First-principles data

Task: estimate the r2SCAN meta-GGA result for a Ga atom (bonded to 4 O; 2.29 Å from the defect) at an O vacancy (charge +2; the missing O was bonded to 2 Ga and 1 Zn; nearest metals Ga at 2.3 Å, Zn at 2.4 Å, Ga at 2.4 Å, Ga at 3.1 Å and In at 3.5 Å) in InGaZnO4 in the amorphous phase (remark: not checked against measurements; a learned potential made the glass; without the cell's charged background, about 0.2 eV higher per unit of positive charge; with the core hole its sign may differ).
Answer: initial-state Ga 1s binding-energy shift (relative to its element's mean in the defect-free film) 0.37 eV and initial-state Ga 1s binding-energy shift (relative to the same atom without the defect) 0.48 eV